Computed values

[rev-vdW-DF2] spinel zinc manganese oxide: E_f = -1.75 eV per atom [experiment: formation enthalpy -1337 kJ/mol, or -1.9796 eV/atom (hetaerolite, 298.15 K)]